Crystal	Space group	System	Functional	Remark	Result
melt-quenched amorphous InGaZnO4 (quench rate 3 K/ps)	-	O atom (bonded to 1 Ga and 2 Zn; 1.74 Å from the defect) at interstitial H (charge +1; as a hydroxyl; nearest metals In at 2.5 Å, In at 2.7 Å, In at 2.7 Å, Zn at 2.7 Å and Ga at 2.7 Å)	HSE06 on r2SCAN geometries	such values missed their lab check; a learned potential made the glass	¹⁷O quadrupole coupling constant (C_Q) 3.69 MHz
H3O⁺-mediated Si–N hydrolysis in the SiN_x cluster model Si(NH2)2F-NHSiH3 in aqueous acid	-	associative pathway, 4 additional explicit waters, etchant concentration 1 mol/L	ωB97M-V/SMD//B3LYP-D4	this method missed its lab check; a structure keeps a stray imaginary mode	Gibbs free energy change from the separated reactants to the second intermediate, an adduct, at 25 °C -22.6 kJ/mol
prereaction complex for gas-phase formation of Rh(SiH2Cl)Cl2(PF3)2 from RhCl(PF3)2 and SiH2Cl2 by oxidative addition (OA)	-	multiplicity = 1	r2SCAN-D4//ωB97X-D3(BJ)	not checked against measurements	ΔH(298 K) relative to separated reactants -69.4 kJ/mol
breaking of the Si-O bond in a cluster model of SiO2, Si(OSiH3)2(OH)-OSiH3, on reaction with H2SO4 in the aqueous phase	-	associative reaction path, 1 M etchant as a preformed complex, 3 added explicit waters	r2SCAN-D4/SMD//B3LYP-D4	this method missed its lab check; in ωB97M-V/SMD it lies below a neighboring minimum, so is no barrier from that side	ΔG of TS2 vs. separated reactants (Si–O cleavage, 25 °C) 68.8 kJ/mol
GaN(0001), with NH2 on three in four of the top Ga atoms and NH3 on the rest, after replacing 1.0 NH2 per nm² by F	-	1.05 nm² cell	HSE06//r2SCAN+rVV10	the polar slab has an unscreened field	valence band maximum of the slab's upper half relative to vacuum -6.04 eV; CBM of the slab's upper half vs. vacuum -1.80 eV
the gas-phase dissociation H3PO4 → PO(OH)2 + OH	-	parent molecule: phosphoric acid	PBE0-D3(BJ)//ωB97X-D3(BJ)	not checked against measurements	bond dissociation energy at 0 K 4.98 eV
gaseous tfac⁻	-	singlet, anion of: the neutral radical of the trifluoroacetylacetonato ligand	ωB97X-D3(BJ)	-	minimum C-H bond length 1.091 angstrom; longest C-H bond 1.101 angstrom; minimum C-C bond length 1.400 angstrom; longest C–C bond 1.559 angstrom; C-O bond distance 1.242 angstrom; C-F bond distance 1.356 angstrom
amorphous InGaZnO_x (In/Ga/Zn molar ratio 1/2/1)	-	O atom (neighbours Ga at 1.83 Å (which has 4 O), Ga at 1.91 Å (3 O), Ga at 1.92 Å (4 O); 2.87 Å from the defect) at an O vacancy (charge +1; the missing O was bonded to 2 Ga and 1 Zn; nearest metals Ga at 1.6 Å, Zn at 2.6 Å, Ga at 2.7 Å, Ga at 2.9 Å and Ga at 3.1 Å)	HSE06 on r2SCAN geometries	not checked against measurements; a learned potential made the glass; this form is never the stable one in HSE06	isotropic component of the ¹⁷O hyperfine tensor -84.0 MHz; ¹⁷O hyperfine coupling A_xx (smallest-magnitude principal value) -74.0 MHz; principal ¹⁷O HFCC (middle in magnitude) -75.0 MHz; ¹⁷O hyperfine coupling A_zz (largest-magnitude principal value) -104 MHz
gas-phase dissociative ionization e⁻ + SiMe(OMe)3 → Si(OMe)3⁺ + CH3 + 2 e⁻	-	-	CCSD(T)//ωB97X-D3(BJ)	not checked against measurements	thermochemical threshold at 0 K 10.18 eV
gas-phase reaction SnCl3(OiPr) → SnCl3(OH) + propene	-	-	transition-state theory on PBE0-D3(BJ)	not checked against measurements	log10 k∞ (s⁻¹) at 200 °C -10.8; log10 k∞ (s⁻¹) at 300 °C -6.5; log10 k∞ (s⁻¹) at 400 °C -3.4
Ga-substituted wurtzite Al0.75Sc0.25N (8.33% cation-site substitution)	-	(0001) film, ε_xx = ε_yy = 0%, single SQS cell (Al32Sc12Ga4N48), single ferroelectric domain	r2SCAN+rVV10	-	piezoelectric tensor component e33 at fixed internal coordinates -0.55 C m⁻²; internal-relaxation part of the piezoelectric stress coefficient e33 2.67 C m⁻²; frozen-ion elastic constant C33 390 GPa
Cu-for-Ru substitution in amorphous Ru37Ta37N26	-	unweighted average over sites	r2SCAN	not checked against measurements; a learned potential made the glass; only 1 site gave a value; sites were chosen for an easy hop of the host's atom	binding energy to a neighboring Ru vacancy (positive = attractive) 0.25 eV; vacancy-mechanism activation energy referenced to Ru self-diffusion, ΔE_m − E_b with E_b positive for attraction -1.20 eV
surface reaction CH3CH(CH3)N(ads) + O(ads) → CH3C(CH3)N(ads) + OH(ads) on Ni(111)	-	-	optB88-vdW//rev-vdW-DF2	the same calculation in rev-vdW-DF2 missed its lab check	energy barrier measured from the isolated adsorbed reactants 1.29 eV
CH3CHCHCH2(a) → CH2CHCHCH2(a) + H(a) on the Ru(10-11) facet	-	-	r2SCAN+rVV10//rev-vdW-DF2	not checked against measurements	reaction energy E_rxn, non-interacting separate adsorbates -0.57 eV
HNMe2 adsorbed on β-Si3N4(0001) with 6.0 NH2 and 6.0 NH per nm²	-	intact molecule, surface coverage 0.67 nm^-2	ωB97M-V//r2SCAN+rVV10	not checked against measurements	adsorption energy, negative when adsorption is favourable -0.41 eV
ion-pair production in the gas phase (e + OAc → CH3⁺ + CO2⁻ + e)	-	parent molecule: the neutral radical of the acetato ligand	B2GP-PLYP-D3(BJ)//ωB97X-D3(BJ)	not checked against measurements	thermochemical threshold at 0 K 9.64 eV
polar orthorhombic (Pca21) ZrO2 with Gd on 6.25% of the cation sites and compensating vacancies on 1.56% of the O sites	-	+2% biaxially strained (111) film, disorder represented by a single Zr30Gd2O63 SQS, concerted polarization flip along the tetragonal pathway	r2SCAN	not checked against measurements; the tetragonal structure is distorted	polarization switching barrier 15.6 meV per formula unit; energy of the switched state referenced to the as-built state, dopants staying on the same sites 7.6 meV per formula unit; switched charge density along c divided by two (P_s) 39.5 μC/cm2
interstitial H in amorphous Ga-Zn oxide (Ga:Zn = 1:5)	-	mean over sites	HSE06 + transition-state theory with r2SCAN prefactors	a learned potential made the glass; not checked against measurements	log₁₀ Γ (Γ in s⁻¹), minimum-barrier O-to-O proton hop, charge +1, T = 100 °C 3.6; log₁₀ Γ (Γ in s⁻¹), minimum-barrier O-to-O proton hop, charge +1, T = 250 °C 6.3; log₁₀ Γ (Γ in s⁻¹), minimum-barrier O-to-O proton hop, charge +1, T = 400 °C 7.8
borophosphosilicate glass (BPSG) with 3 B and 2 P atoms per 14 Si atoms (Si28B6P4O75 cell)	-	reaction B-O + HF → B-F + H-O of one molecule with one B-O bond, at one 1.37 Å bond chosen for a low-energy saddle point, where the B under attack has 3 O neighbours and the leaving O has 1 B and 1 Si, its other bond lying at 127° to this one	PBE0-D3(BJ) on r2SCAN+rVV10 geometries	barely checked against measurements; the glass is a bond-switching model; probably about 0.2 eV too low, to judge by coupled cluster on molecules	relative TS energy ΔE_TS (w.r.t. the gas-phase reactant and guest-free glass) 0.65 eV; E_a (from the molecule's lowest state next to the bond) 1.02 eV
the gas-phase dissociation TiF2(NH3)⁺ → TiF2 + NH3⁺	-	-	ωB97M-V//ωB97X-D3(BJ)	not checked against measurements	fragmentation energy at 0 K 4.88 eV
RuAl	Pm-3m, No. 221	W substituting for Ru at the unstable stacking fault for [001] slip on the (110) plane	RPBE on r2SCAN geometries	not checked against measurements; the straight path's top, though a path that relaxes sideways is lower	E_seg at the site nearest the fault plane, negative for binding -0.085 eV; E_seg at the most stable site near the fault, negative for binding -0.074 eV
gas-phase reaction HCl → Cl + H	-	-	rev-vdW-DF2//PBE0-D3(BJ)	not checked against measurements	reaction enthalpy at 298 K 436.2 kJ/mol
bare (110) face of NiAl	-	Sn atom (in ClSn; bonded to Cl, and to Ni of the surface) of reacted SnCl4 (split into Cl3Sn (on Al and Ni) and Cl (on Al and Ni)), adsorption density 1.08 nm⁻²	r2SCAN ΔSCF on r2SCAN+rVV10 geometries	its lab check passed, but had no case like this; its calibration, in a metal, may not carry over; other products may be lower	tin 3d5/2 electron binding energy below the Fermi level after calibration against a single experimental peak 485.68 eV
InAs:Si (F-43m, N_Si = 5.6×10²⁰ cm⁻³, 3.12% of In sites)	-	non-SOC calculation, ordered array of charge-neutral dopants, undoped r2SCAN+rVV10 cell parameters	r2SCAN	not checked against measurements	E_F − E_C (rigid-band approximation, undoped host at the same electron concentration) 1.313 eV; g(E_F) of the undoped host in the rigid-band model at equal electron concentration 3.1e+21 per eV per cm³